## orthorhombic Cl4 Cs1 Ga1 in Pnma, no. 62, (1 0 0) face, terminated by Cl over Cs
r²SCAN+rVV10 results
surface energy σ: 0.19 J m-2

## cubic Ga2 In6 O8 Pt1 in Fm-3m, no. 225, (3 3 1) face, terminated by In2O (out of In3GaO) over half a plane of O, 2 O, InGa (out of In3GaO) and Pt
r²SCAN results
surface energy σ: 0.84 J m-2